Calculated properties

Within GGA-PBEsol, CdZn₂O₃ [Imm2] (-1.5% (001) biaxial strain) (remark: without LO-TO splitting) is found to have a highest-frequency Γ mode without LO–TO splitting of 534 cm^-1.